Computed values

In experiments on TiO2 (rutile, P42/mnm), the mean surface energy is 2.2 J/m² (calorimetry). Calculations on a (100)-oriented surface of TiO2(B) (11.6 Å slab) with rigid-ion Morse (force field) (remark: doubtful: the cell's symmetry or starting geometry may have kept it from a lower structure) yield an E_surf of 1.05 J/m2. Calculations on a (110)-oriented surface of V-Au compound VAu4 [I4/m, no. 87] (13.6 Å slab) with PET-OMat-S (machine-learned potential) yield an E_surf of 1.07 J/m2. Calculations on CoNiGeSi(010) [P2_1/m, no. 11] (6.5 Å slab) with PBE (remark: doubtful: it includes the strain energy of another functional's geometry) yield an E_surf of 1.97 J/m2. With SevenNet-l3i5 (machine-learned potential), we obtain for orthorhombic FeSe2(010) (11.6 Å slab) an E_surf of 0.88 J/m2. With PET-OMat-S (machine-learned potential), we obtain for Ta2Mo2AsP3(010) [Cm, no. 8] (8.3 Å slab) an E_surf of 2.24 J/m2. With PBEsol+D3(BJ), we obtain for a (11-20)-oriented surface of calcium aluminum germanide (CaAl2Ge2) [P-3m1, no. 164] (4.2 Å slab) (remark: doubtful: it includes the strain energy of another functional's geometry) an E_surf of 1.15 J/m2. Calculations on a (11-20)-oriented surface of cobalt nickel arsenide (CoNiAs2) [P-3m1, no. 164] (7.2 Å slab) with LDA (remark: doubtful: it includes the strain energy of another functional's geometry) yield an E_surf of 1.39 J/m2. With SevenNet-0 (machine-learned potential), we obtain for a (100)-oriented surface of tungsten molybdenum silicide (W2MoSi6) [Fmmm, no. 69] (6.8 Å slab) an E_surf of 1.32 J/m2. Calculations on a (100)-oriented surface of scandium oxide (Sc2O3) [C2/m, no. 12] (5.6 Å slab) with rigid-ion Morse (force field) yield an E_surf of 1.48 J/m2. Calculations on the (10-10) surface of delta-AuSn [P63/mmc] (11.3 Å film) with PBE+D3(BJ) (remark: doubtful: it includes the strain energy of another functional's geometry) yield an E_surf of 0.95 J/m2. With PBEsol, we obtain for the (100) surface of PtNiGeSi [P21] (9.7 Å film) (remark: doubtful: it includes the strain energy of another functional's geometry) an E_surf of 0.89 J/m2. When K (bcc, Im-3m) is measured, the mean surface energy is 0.149 J/m². Calculations on K(111) [Im-3m, no. 229] (7.6 Å slab) with PBE yield an E_surf of 0.14 J/m2. With PBE, we obtain for the (001) surface of CoNiSi4 [C2/m] (12.9 Å film) (remark: doubtful: it includes the strain energy of another functional's geometry) an E_surf of 1.73 J/m2. With EAM (force field), we obtain for a (010)-oriented surface of Fe-Co-Pd-Ni compound Fe3CoPdNi [Amm2, no. 38] (3.6 Å slab) an E_surf of 1.74 J/m2. With PBEsol, we obtain for a (11-20)-oriented surface of strontium aluminum germanide (SrAlGe) [P-6m2, no. 187] (10.7 Å slab) an E_surf of 0.91 J/m2. Calculations on a (11-20)-oriented surface of sodium tin arsenide (NaSn2As2) [R-3m, no. 166] (8.1 Å slab) with CHGNet 0.3.0 (machine-learned potential) yield an E_surf of 0.21 J/m2. Calculations on ZrTi2N2O(110) [I4mm, no. 107] (8.7 Å slab) with r2SCAN yield an E_surf of 1.25 J/m2. Calculations on the (110) surface of FePtNi2 [Pmmm] (4.1 Å film) with LDA yield an E_surf of 2.23 J/m2. With RPBE, we obtain for the (11-20) surface of In4NP2As [R3m] (8.1 Å film) (remark: doubtful: it includes the strain energy of another functional's geometry) an E_surf of 0.28 J/m2. Calculations on a (010)-oriented surface of scandium titanium nitride (ScTiN2) [Pmmn, no. 59] (6.6 Å slab) with LDA yield an E_surf of 1.60 J/m2. Calculations on TiGeSb(100) [P4/nmm, no. 129] (5.5 Å slab) with PBEsol yield an E_surf of 1.55 J/m2. As measured, Mg (P63/mmc) has a mean surface energy of 0.79 J/m². Calculations on hcp Mg(10-10) (22.0 Å slab) with LDA (VWN) (remark: doubtful: it includes the strain energy of another functional's geometry) yield an E_surf of 0.69 J/m2. Calculations on a (100)-oriented surface of sodium palladium platinum arsenide (Na4PdPtAs4) [C2/m, no. 12] (6.8 Å slab) with PW91 (remark: doubtful: it includes the strain energy of another functional's geometry) yield an E_surf of 0.28 J/m2. With revPBE+D3(BJ), we obtain for Mg4PBr5(10-10) [P-62m, no. 189] (6.8 Å slab) (remark: doubtful: it includes the strain energy of another functional's geometry) an E_surf of 0.26 J/m2.